Crystal; Space group; Method; Energy of formation [eV/atom]
BaLaTi2S5; P4/mmm; SevenNet-l3i5 (machine-learned potential); -1.8
HgCdTl₄S₄; P2/m, #10; PBEsol; -0.2